A Zn atom (bonded to 4 O; 3.16 Å from the defect) at an O vacancy (charge +2; the missing O was bonded to 1 Ga and 2 Zn; nearest metals Zn at 2.3 Å, Ga at 2.3 Å, Ga at 3.0 Å, Zn at 3.2 Å and Ga at 3.8 Å) in amorphous InGaZnO4 with a low mass density of 5.53 g cm⁻³ was studied in r²SCAN (remark: such values missed their lab check; a learned potential made the glass; includes a lasting rearrangement of the glass), where its C_Q(⁶⁷Zn) equals 33.9 MHz and its asymmetry parameter η of the electric field gradient tensor equals 0.60.